Calculated properties

C15 TaV2 (Fd-3m) by MACE-MPA-0 (machine-learned potential) → min. optical phonon freq. at Γ (imag. as negative) 130.9 1/cm